Calculated properties

tetragonal BaGa2 (space group #129); PET-OMAD-S (machine-learned potential); Voigt–Reuss–Hill shear modulus: 14.70 GPa; VRH Young's modulus: 36.65 GPa; stiffness matrix element C11: 44.07 GPa; stiffness matrix element C12: 14.57 GPa; stiffness matrix element C13: 16.56 GPa; stiffness matrix element C33: 34.38 GPa
Tl2CS (space group R-3m); PET-MAD-S 1.6 (machine-learned potential); Voigt–Reuss–Hill shear modulus: 32.93 GPa; VRH Young's modulus: 87.19 GPa; stiffness matrix element C11: 126.2 GPa; stiffness matrix element C12: 59.69 GPa; stiffness matrix element C13: 56.68 GPa; stiffness matrix element C33: 145.8 GPa